According to DFT-LDA, a Ni-on-Fe substitution in Al$_{3}$FeSi$_{2}$ [Pbcn] (substitution level 1/4) has an electronic DOS in a window of about ±0.4 eV centered on the Fermi energy of 0.236 states/eV per atom.
According to LAK, Pt3TiNi2Al9 [R3] has an electronic DOS in a window of about ±0.4 eV centered on the Fermi energy of 0.379 states/eV per atom.
At the DFT (PBEsol) level, the (110) surface of La$_{4}$SrSe$_{5}$ [I4/mmm] (12.1 Å thin film) shows an electronic DOS in a window of about ±0.2 eV centered on the Fermi energy of 0.603 states/eV per atom.
At the OFR2 level, a (001) slab of Nb$_{3}$Ti$_{3}$Zr (with a thickness of about 15 Å, orientation given in the ordered crystal's own axes) shows a work function φ of 3.30 eV.